Computed values

NiMnSb2O8 in Imm2, orthorhombic
functional: r2SCAN+U
volume: 11 Å³ per atom

Li8O(BO3)2 in C2/c, monoclinic
functional: HSE06
calculated least direct gap: 6.25 eV

Zr2As4O13F2 in C2, monoclinic
functional: r2SCAN+rVV10
magnetic moment: 0.0 μB per atom

ZrNBr in R-3m
functional: vdW-DF3-opt2
formation energy: -1.8 eV per atom